Computed values

Crystal  Symmetry  System  Method  Enthalpy of solution of Ru substituting for Fe [eV]  Solution energy of Ru on the Fe site at saturation [eV]  Change in supercell volume on replacing one iron atom with ruthenium [Å3]
FeSi2  P4/mmm  dilute Ru solute  r²SCAN  -0.97  0.73  6.9